Calculated properties

r2SCAN predicts that an O atom (bonded to 2 Ga and 1 Zn; 2.73 Å from the defect) at interstitial H (charge -1; as H on metal; nearest metals Zn at 1.7 Å, Zn at 1.8 Å, Ga at 3.0 Å, Ga at 3.1 Å and Ga at 3.1 Å) in amorphous GaZnO_x (Ga/Zn = 1/1) (remark: not checked against measurements; a learned potential made the glass; usually not the lowest form at this charge; without the cell's charged background, about 0.2 eV higher per unit of positive charge; with the core hole its sign may differ) has an O 1s binding energy shift without final-state effects, relative to the O average in the defect-free film of -0.08 eV and an initial-state contribution to the O 1s binding energy shift, referenced to the same atom with no defect present of -0.26 eV.
LC-ωPBE-D3(BJ)/SMD//B3LYP-D4 with no outer waters predicts that the aqueous conversion of [MoO2(C3H2O4)(C3H3O4)(H2O)]⁻ (distorted octahedral, singlet, ligand bound by 3 carboxyl O, protonated at carboxyl O) to [MoO2(C3H3O4)2(OH)]⁻ (octahedral, singlet, ligand bound by 3 carboxyl O, protonated at carboxyl O ×2) (balanced by liquid water; ligand, in any protonation state: malonate) (remark: not checked against measurements) has a ΔG° at 25 °C of -1.0 kJ/mol.
RPBE gives C trapped at a vacancy in Co in P63/mmc (ferromagnetic, C next to 5 Co) a q_Bader(C) of -0.79 e, a volume of the C atom's Bader basin of 9.0 Å³, a magnetic moment on the C atom of 0.11 Bohr magnetons and a defect-induced change in the total magnetic moment of -3.3 Bohr magnetons.
HSE06-D3//r2SCAN+rVV10 gives SiMe3(NMe2) adsorbed on bare rutile GeO2(110) (coverage 0.93 per nm², intact) (remark: not checked against measurements; depends on the slab's thickness; at best metastable, as a reacted form is lower in r2SCAN+rVV10) an energy of adsorption, negative when adsorption is favorable of -1.26 eV.